{"formula": "B2Co3Y", "sg": "P6/mmm, no. 191", "case": "neutral V(Y), 36-atom simulation cell, with respect to the elemental phases", "xc": "AM05", "remark": "doubtful: it includes the strain energy of another functional's geometry", "formation enthalpy [eV]": 4.66}
{"formula": "4H-SiC", "sg": "P63mc", "case": "neutral Si interstitial, 32-atom cell, C-rich", "xc": "optB86b-vdW", "remark": "doubtful: it includes the strain energy of another functional's geometry", "formation enthalpy [eV]": 10.12}
{"formula": "AlO6ScY2", "sg": "R3, no. 146", "case": "neutral Sc(Y) (site 2 of 2), 40-atom simulation cell, with respect to the elemental phases", "xc": "PBE", "remark": "doubtful: it includes the strain energy of another functional's geometry", "formation enthalpy [eV]": 0.40}
{"formula": "Al2CHf4N", "sg": "P-3m1, no. 164", "case": "neutral V(N), 32-atom simulation cell, with respect to the elemental phases", "xc": "PBE", "formation enthalpy [eV]": 4.44}
{"formula": "GaIn3PSb3", "sg": "Amm2, no. 38", "case": "neutral V(P), 32-atom simulation cell, with respect to the elemental phases", "xc": "PET-OMAD-S (machine-learned potential)", "formation enthalpy [eV]": 1.93}
{"formula": "CdGe2O6Zn", "sg": "R3, no. 146", "case": "neutral V(Cd), 40-atom simulation cell, with respect to the elemental phases", "xc": "SevenNet-0 (machine-learned potential)", "formation enthalpy [eV]": 3.93}
{"formula": "In5GaPAs5", "sg": "P3m1", "case": "neutral As vacancy (site 3 of 5), 36-atom cell, from the pure elements", "xc": "r2SCAN", "formation enthalpy [eV]": 2.78}
{"formula": "As4CaMgZn4", "sg": "P-1, no. 2", "case": "neutral Cu(i), 30-atom simulation cell, with respect to the elemental phases", "xc": "BLYP", "remark": "doubtful: it includes the strain energy of another functional's geometry", "formation enthalpy [eV]": 2.12}
{"formula": "CuSbSr", "sg": "P6_3/mmc, no. 194", "case": "neutral V(Cu), 24-atom simulation cell, with respect to the elemental phases", "xc": "r2SCAN", "formation enthalpy [eV]": 0.25}
{"formula": "C3HfNbTa", "sg": "P3m1, no. 156", "case": "neutral C(i), 24-atom simulation cell, with respect to the elemental phases", "xc": "PBE", "formation enthalpy [eV]": 4.69}
{"formula": "fluorite-type Al2Cu", "sg": "Fm-3m", "case": "neutral N interstitial, 24-atom cell, Al-rich", "xc": "MACE-MPA-0 (machine-learned potential)", "formation enthalpy [eV]": 0.55}
{"formula": "TaS2 (tantalum disulfide)", "case": "neutral V(S) in a sheet, in the tantalum-rich limit, using a cell of 36 atoms", "xc": "WC", "remark": "doubtful: it includes the strain energy of another functional's geometry", "formation enthalpy [eV]": 0.50}
{"formula": "Al3InN3P", "sg": "Cm, no. 8", "case": "neutral V(N) (site 2 of 3), 24-atom simulation cell, with respect to the elemental phases", "xc": "PBEsol", "formation enthalpy [eV]": 2.88}
{"formula": "HfTiO4", "sg": "P-421m", "case": "neutral Hf vacancy, 24-atom cell, from the pure elements", "xc": "PET-OMat-S (machine-learned potential)", "formation enthalpy [eV]": 15.95}
{"formula": "GaMo4S4Se4", "sg": "Cm, no. 8", "case": "neutral V(S) (site 3 of 3), 26-atom simulation cell, with respect to the elemental phases", "xc": "PET-OMat-S (machine-learned potential)", "formation enthalpy [eV]": 3.68}
{"formula": "Al2GaIn3Sb6", "sg": "P-4m2, no. 115", "case": "neutral V(In) (site 2 of 2), 24-atom simulation cell, with respect to the elemental phases", "xc": "PBEsol", "formation enthalpy [eV]": 2.34}
{"formula": "LiC", "sg": "Immm", "case": "neutral C interstitial, 32-atom cell, C-rich", "xc": "SevenNet-0+D3(BJ) (machine-learned potential)", "formation enthalpy [eV]": 1.64}
{"formula": "half-Heusler NiSbSc", "case": "neutral Sc(Ni), 24-atom simulation cell, with respect to the elemental phases", "xc": "LDA", "formation enthalpy [eV]": 4.46}
{"formula": "Bi5Ga6Sb", "sg": "Pmm2, no. 25", "case": "neutral V(Ga) (site 2 of 4), 24-atom simulation cell, with respect to the elemental phases", "xc": "r2SCAN", "formation enthalpy [eV]": 1.49}
{"formula": "AlB5N6", "sg": "Cm, no. 8", "case": "neutral O(i), 36-atom simulation cell, with respect to the elemental phases", "xc": "rVV10", "formation enthalpy [eV]": 0.31}
{"formula": "PtPdTe2Se2", "sg": "Pm", "case": "neutral Se-on-Pd antisite, 24-atom cell, from the pure elements", "xc": "PET-OMat-S (machine-learned potential)", "formation enthalpy [eV]": 1.31}
{"formula": "B4 magnesium oxide", "case": "neutral O(i), in the magnesium-rich limit, using a cell of 36 atoms", "xc": "PBEsol+D3", "remark": "doubtful: it includes the strain energy of another functional's geometry", "formation enthalpy [eV]": 6.73}
{"formula": "PtTi2V", "sg": "Fm-3m, no. 225", "case": "neutral Vac(V), 32-atom simulation cell, with respect to the elemental phases", "xc": "RPBE", "remark": "doubtful: it includes the strain energy of another functional's geometry", "formation enthalpy [eV]": 0.10}
{"formula": "Ge2SeSnTe2", "sg": "Cm, no. 8", "case": "neutral Ge(Sn), 24-atom simulation cell, with respect to the elemental phases", "xc": "PBEsol", "formation enthalpy [eV]": 0.40}